Simulation summary

We ran PBEsol on r2SCAN geometries on interstitial N (1.4 Å outside the electrode's outer plane that the polarization points away from; nearest its centre are N at 0.0 Å, Ti at 2.0 Å and Ti at 2.1 Å) in a stack of orthorhombic Hf0.5Zr0.5O2 sandwiched between two TiN(111) electrodes with 5.6 extra O/nm² (remark: atoms' shifts narrowly missed their lab check; one small model of the interface; the oxide has a head-to-head domain wall; includes a wider rearrangement of the stack; atoms move off their sites) and found that its defect-induced initial-state Ti 2p core-level shift for one atom 2.0 Å from the defect center is 0.09 eV, its defect-induced initial-state Ti 2p core-level shift for one atom 2.1 Å from the defect center is 0.00 eV, its defect-induced initial-state Zr 3d core-level shift for one atom 2.2 Å from the defect center is -0.46 eV, its defect-induced initial-state Ti 2p core-level shift for one atom 2.3 Å from the defect center is -0.37 eV, its defect-induced initial-state Zr 3d core-level shift for one atom 2.4 Å from the defect center is -0.58 eV and its defect-induced initial-state O 1s core-level shift for one atom 2.5 Å from the defect center is -1.50 eV.